{"formula": "amorphous InGaZnO4", "case": "O atom (bonded to 2 In and 1 Ga; 3.34 Å from the defect) at interstitial H (charge +1; as a hydroxyl; nearest metals Ga at 2.5 Å, In at 2.7 Å, In at 2.8 Å, Ga at 3.1 Å and In at 3.1 Å)", "xc": "LAK on r²SCAN geometries", "remark": "such values missed their lab check; a learned potential made the glass", "quadrupole coupling C_Q of ¹⁷O [MHz]": 4.93}